DFT results

[unimolecular rate theory on PBE0-D3(BJ)] gaseous Al(CH3CH(CH2)CH3)2Cl, partial pressure 10 Pa in 100 Pa of N2 (remark: the same calculation in ωB97M-V missed its lab check on main-group rates): log10 of the total one-step unimolecular decomposition rate in s⁻¹ (100 °C) = -2.4, log10 of the total one-step unimolecular decomposition rate in s⁻¹ (200 °C) = 0.9, log10 of the total one-step unimolecular decomposition rate in s⁻¹ (300 °C) = 3.0, log10 of the total one-step unimolecular decomposition rate in s⁻¹ (400 °C) = 4.5, temperature at which the total one-step unimolecular decomposition rate reaches 0.01 s⁻¹ = 110 °C
[r2SCAN] amorphous In-Ga-Zn oxide (In:Ga:Zn = 4:1:1), In atom (bonded to 6 O; 3.87 Å from the defect) at an O vacancy (charge 0; the missing O was bonded to 3 In; nearest metals In at 1.5 Å, In at 1.9 Å, In at 2.9 Å, In at 3.5 Å and In at 3.7 Å) (remark: such values missed their lab check, which had only other elements; a learned potential made the glass; the structure isn't a minimum in HSE06): quadrupole coupling C_Q of ¹¹⁵In = 133 MHz, field-gradient asymmetry η = 0.67
[transition-state theory on r2SCAN+rVV10] Si(100)-(2×1), with one OH and one H on each dimer, and every OH on the same side of the row, etch step (*Si)2(*SiH)Si(OH) + HF(g) → (*Si)2SiF(OH) + *SiH2 (HF breaking the Si-Si dimer bond), 1.18 nm² cell (remark: this method missed its lab check on barriers; a higher saddle may lie on the way; a lower path may exist): log10 of the rate of crossing the barrier in s⁻¹ (from the gas at 1 Torr, per free site, 250 °C) = -6.8, log10 of the rate of crossing the barrier in s⁻¹ (from the gas at 1 Torr, per free site, 600 °C) = -2.8, log10 of the rate constant of crossing the barrier in s⁻¹ (from the adsorbed state, 25 °C) = -15.4, log10 of the rate constant of crossing the barrier in s⁻¹ (from the adsorbed state, 250 °C) = -3.1, log10 of the rate constant of crossing the barrier in s⁻¹ (from the adsorbed state, 600 °C) = 3.5
[r2SCAN+rVV10 with PBEsol's Born charges and ε∞] Sr-deficient perovskite SrTiO3 with 1 Sr-site vacancy and 2 Sr-site Gd per 4 f.u., lowest-energy configuration found, zero stress, space group Pm, pseudocubic axes a ≤ b ≤ c, single-domain response at 0 K and constant strain (remark: this method missed its lab check; the cell is polar, so this may be a frozen ferroelectric's response; omits the quantum motion that keeps real SrTiO3 non-polar): permittivity between fields of ±1 MV/cm (along c) = 85.1, polarization induced by 1 MV/cm (along c) = 7.45 μC/cm², energy density stored at 1 MV/cm (along c) = 3.63 J/cm³
[r2SCAN+rVV10//rev-vdW-DF2] the reaction AlH3Cl* → AlH3* + Cl* on Al/Ni-terminated NiAl(110) (remark: this method puts whole depositions too far uphill): reaction energy (each species adsorbed separately) = 0.63 eV
[r2SCAN+rVV10] amorphous SiO2 with 4.1 OH per nm², loss peak (mostly the antisymmetric deformation of CH3 bonded to N) in the infrared difference spectrum (after less before, reacting groups only, field normal to the surface, 20 cm-1 line width) of the step O-H* + O-SiMe2(NMe2)* → (O)2SiMe2* + HNMe2 (earlier: SiMe2(NMe2)2 binds at O-H and loses NMe2 as HNMe2), 1.5 nm² cell (remark: not checked against measurements; one small patch, and a learned potential made the glass; the product may have lower forms): infrared intensity lost (per cell, as that of one line of the same height) = 6.2 km/mol
[r2SCAN] beta-Si3N4 [P63/m], Mg on Si's site next to interstitial O, in its lowest form at each charge (remark: the supercell may bias an open shell's anisotropy; not checked against measurements): slope of the formation energy with tensile biaxial strain in the (001) plane (charge -1, Fermi level at the valence band top) = -251 meV/%, slope of the formation energy with tensile strain under uniaxial stress along [100] (charge -1, Fermi level at the valence band top, minimum over orientations) = -99 meV/%, slope of the formation energy with tensile strain under uniaxial stress along [100] (charge -1, Fermi level at the valence band top, maximum over orientations) = -57 meV/%
[RPBE] interstitial F at the coincidence interface of C54 TiSi2(001) with Si-terminated 3C-SiC(111), 1 solute per 0.59 nm², 3:7 surface-cell coincidence, twist 10.7°, SiC strain 1.6% and 1%, axes set so that a < b < c (remark: the same calculation in r2SCAN missed its lab check; an idealized interface, with no sites tried inside the SiC; includes a transfer of charge that parted faces wouldn't have): Rice-Wang change in the work of separation per solute atom (negative if embrittling) (solute on the SiC fracture surface) = -3.45 eV